Simulation summary

diamond cubic silicon in #227, Li$_{i}$–V$_{Si}$ pair, charge +1, spin 1, about Cs symmetry, nucleus: Si with 4 Si at 2.36 to 2.38 Å, 6.86 Å from the atom with the most spin by HSE06 (remark: the isotropic part lacks core polarization) → ²⁹Si A-tensor principal component of least magnitude -7.38 MHz, ²⁹Si principal hyperfine coupling constant (intermediate in magnitude) -7.84 MHz, largest-magnitude principal value of the ²⁹Si hyperfine tensor -15.2 MHz
4H-silicon carbide, O$_{i}$–V$_{Si}$ pair, 4H polytype, charge -1, spin 1/2, on the hexagonal site of Si, about Cs symmetry, nucleus: Si with 4 C at 1.87 to 1.90 Å, 4.56 Å from the atom with the most spin, mean of 2 alike by HSE06 (remark: the isotropic part lacks core polarization) → ²⁹Si A-tensor principal component of least magnitude -9.57 MHz, ²⁹Si principal hyperfine coupling constant (intermediate in magnitude) -9.69 MHz, largest-magnitude principal value of the ²⁹Si hyperfine tensor -13.5 MHz